Computed values

r²SCAN gives ScMgGa (P-62m) a bulk modulus of 70 GPa.